Computed values

1. monoclinic HfO2 in P21/c, vacancy of O next to a vacancy of O, in its lowest form at each charge: r2SCAN (remark: the supercell may bias an open shell's anisotropy; not checked against measurements) slope of the formation energy with tensile biaxial strain in the (001) plane (charge +1, Fermi level at the valence band top) 36 meV/%, slope of the formation energy with tensile strain under uniaxial stress along [100] (charge +1, Fermi level at the valence band top) 33 meV/%
2. monoclinic ZrO2 in P21/c, Cu on Zr's site, in its lowest form at each charge: r2SCAN (remark: the supercell may bias an open shell's anisotropy; not checked against measurements) slope of the formation energy with tensile biaxial strain in the (001) plane (charge -2, Fermi level at the valence band top) -99 meV/%, slope of the formation energy with tensile strain under uniaxial stress along [100] (charge -2, Fermi level at the valence band top) -58 meV/%
3. β-Si3N4 in P63/m, Rh_{i}, in its lowest form at each charge: r2SCAN (remark: the supercell may bias an open shell's anisotropy; not checked against measurements) slope of the formation energy with tensile biaxial strain in the (001) plane (charge +1, Fermi level at the valence band top) -80 meV/%, slope of the formation energy with tensile strain under uniaxial stress along [100] (charge +1, Fermi level at the valence band top) -23 meV/%
4. ordered Hf0.5Zr0.5O2 in Pc, V_{O}-V_{Zr}, an ordered alloy, in its lowest form at each charge: r2SCAN (remark: the supercell may bias an open shell's anisotropy; not checked against measurements) slope of the formation energy with tensile biaxial strain in the (001) plane (charge -3, Fermi level at the valence band top) -25 meV/%, slope of the formation energy with tensile strain under uniaxial stress along [100] (charge -3, Fermi level at the valence band top) 55 meV/%
5. α-Al2O3, C_{Al}-C_{Al}, in its lowest form at each charge: DD-r2SCAN (remark: the supercell may bias an open shell's anisotropy; not checked against measurements) slope of the formation energy with tensile biaxial strain in the (001) plane (charge +3, Fermi level at the valence band top) 351 meV/%, slope of the formation energy with tensile strain under uniaxial stress along [100] (charge +3, Fermi level at the valence band top, minimum over orientations) 83 meV/%, slope of the formation energy with tensile strain under uniaxial stress along [100] (charge +3, Fermi level at the valence band top, maximum over orientations) 153 meV/%
6. sinoite (Si2N2O), V_{N}-V_{Si}, in its lowest form at each charge: DD-r2SCAN (remark: the supercell may bias an open shell's anisotropy; not checked against measurements) slope of the formation energy with tensile biaxial strain in the (001) plane (charge 0) -26 meV/%, slope of the formation energy with tensile strain under uniaxial stress along [100] (charge 0) -76 meV/%
7. β-Ga2O3 in C2/m, N on O's site next to Ti on Ga's site, in its lowest form at each charge: DD-r2SCAN (remark: the pair may not be bound; the supercell may bias an open shell's anisotropy; not checked against measurements) slope of the formation energy with tensile biaxial strain in the (001) plane (charge +1, Fermi level at the valence band top) -85 meV/%, slope of the formation energy with tensile strain under uniaxial stress along [100] (charge +1, Fermi level at the valence band top) -30 meV/%
8. CaF2 in Fm-3m, F_{i}-H_{i}, in its lowest form at each charge: r2SCAN (remark: the supercell may bias an open shell's anisotropy; not checked against measurements) slope of the formation energy with tensile biaxial strain in the (001) plane (charge +1, Fermi level at the valence band top, minimum over orientations) -126 meV/%, slope of the formation energy with tensile biaxial strain in the (001) plane (charge +1, Fermi level at the valence band top, maximum over orientations) -101 meV/%, slope of the formation energy with tensile strain under uniaxial stress along [110] (charge +1, Fermi level at the valence band top, minimum over orientations) -74 meV/%, slope of the formation energy with tensile strain under uniaxial stress along [110] (charge +1, Fermi level at the valence band top, maximum over orientations) 8 meV/%
9. InGaZnO4 in P2/m, F_{i}, with its cations ordered, in its lowest form at each charge: DD-r2SCAN (remark: the same atoms are lower as another defect; the supercell may bias an open shell's anisotropy; not checked against measurements) slope of the formation energy with tensile biaxial strain in the (001) plane (charge +1, Fermi level at the valence band top) -171 meV/%, slope of the formation energy with tensile strain under uniaxial stress along [100] (charge +1, Fermi level at the valence band top) -58 meV/%
10. periclase (MgO), S_{O}, in its lowest form at each charge: r2SCAN (remark: the supercell may bias an open shell's anisotropy; not checked against measurements) slope of the formation energy with tensile biaxial strain in the (001) plane (charge +1, Fermi level at the valence band top, minimum over orientations) -240 meV/%, slope of the formation energy with tensile biaxial strain in the (001) plane (charge +1, Fermi level at the valence band top, maximum over orientations) -240 meV/%, slope of the formation energy with tensile strain under uniaxial stress along [110] (charge +1, Fermi level at the valence band top, minimum over orientations) -141 meV/%, slope of the formation energy with tensile strain under uniaxial stress along [110] (charge +1, Fermi level at the valence band top, maximum over orientations) -87 meV/%
11. alpha-quartz SiO2, F_{O}-V_{O}, in its lowest form at each charge: DD-r2SCAN (remark: the supercell may bias an open shell's anisotropy; not checked against measurements) slope of the formation energy with tensile biaxial strain in the (001) plane (charge 0) -7 meV/%, slope of the formation energy with tensile strain under uniaxial stress along [100] (charge 0, minimum over orientations) -23 meV/%, slope of the formation energy with tensile strain under uniaxial stress along [100] (charge 0, maximum over orientations) 31 meV/%
12. bixbyite In2O3, Tc_{In}, in its lowest form at each charge: DD-r2SCAN (remark: the supercell may bias an open shell's anisotropy; not checked against measurements) slope of the formation energy with tensile biaxial strain in the (001) plane (charge +1, Fermi level at the valence band top) 52 meV/%, slope of the formation energy with tensile strain under uniaxial stress along [110] (charge +1, Fermi level at the valence band top, minimum over orientations) 13 meV/%, slope of the formation energy with tensile strain under uniaxial stress along [110] (charge +1, Fermi level at the valence band top, maximum over orientations) 23 meV/%
13. rutile SnO2, V_{O}, in its lowest form at each charge: r2SCAN (remark: the supercell may bias an open shell's anisotropy; not checked against measurements) slope of the formation energy with tensile biaxial strain in the (001) plane (charge +1, Fermi level at the valence band top) -6 meV/%, slope of the formation energy with tensile strain under uniaxial stress along [100] (charge +1, Fermi level at the valence band top) -1 meV/%